- amorphous SiO2 surface with 1.4 free OH/nm², etch step (*O)2SiF2 + Cl2(g) → (*O)SiClF2 + *OCl (Cl2 breaking the Si-O back bond; once the site has reacted with 1 HF), at the Si that starts bonded to F at 1.58, F at 1.58, O at 1.59 and O at 1.61 Å, whose 1.61 Å bond breaks, 1.45 nm² cell: transition-state theory on HSE06-D3(BJ)//r2SCAN+rVV10 (remark: r2SCAN+rVV10 missed its lab check on barriers; a lower path may exist; one patch of a glass that a learned potential made; one site of one small amorphous model; other bonds change too; the surface is metastable, as it has a lower form) log10 of the rate of crossing the barrier in s⁻¹ (from the gas at 1 Torr, per free site, 25 °C) -44.2, log10 of the rate of crossing the barrier in s⁻¹ (from the gas at 1 Torr, per free site, 250 °C) -24.3, log10 of the rate of crossing the barrier in s⁻¹ (from the gas at 1 Torr, per free site, 600 °C) -13.6, log10 of the rate constant of crossing the barrier in s⁻¹ (from the adsorbed state, 25 °C) -40.1, log10 of the rate constant of crossing the barrier in s⁻¹ (from the adsorbed state, 250 °C) -17.9, log10 of the rate constant of crossing the barrier in s⁻¹ (from the adsorbed state, 600 °C) -6.0
- (2×1) Ge(100) with one hydrogen atom chemisorbed on each atom of the surface dimers, etch step (*Ge)2(*GeH)Ge(OH) + H2O(g) → (*Ge)2Ge(OH)2 + *GeH2 (H2O breaking the Ge-Ge dimer bond), 1.28 nm² cell: transition-state theory on RPBE//r2SCAN+rVV10 (remark: r2SCAN+rVV10 missed its lab check on barriers) log10 of the rate of crossing the barrier in s⁻¹ (from the gas at 1 Torr, per free site, 25 °C) -18.2, log10 of the rate of crossing the barrier in s⁻¹ (from the gas at 1 Torr, per free site, 250 °C) -9.4, log10 of the rate of crossing the barrier in s⁻¹ (from the gas at 1 Torr, per free site, 600 °C) -4.6